Calculated properties

When Al at the Σ27 (115)[1-10] symmetric tilt grain boundary in fcc Cu (1.0 solute atoms per nm²) is calculated with GGA-PBEsol (remark: the same calculation in r2SCAN missed its lab check; may depend on the cell's size), the most negative segregation energy among the sites, from the most stable site in bulk Cu (negative = attractive) is -0.14 eV.